Simulation summary

r²SCAN run on trigonal Rb3NaZn2H8 (space group No. 164) finished: ⟨q_Bader⟩(Rb) = 0.81 e, ⟨q_Bader⟩(Na) = 0.84 e, ⟨q_Bader⟩(Zn) = 0.62 e, ⟨q_Bader⟩(H) = -0.56 e
r²SCAN run on monoclinic CaB3O4(OH)3 (space group No. 14) finished: me* (DOS) = 0.62 m_e, effective density of states in the conduction band at 300 K = 1.2e+19 per cm³, gap to the next-higher conduction band = 0.99 eV, mh* = 9.5 m_e, m*_DOS,h = 8.3 m_e, effective valence band density of states (300 K) = 6e+20 per cm³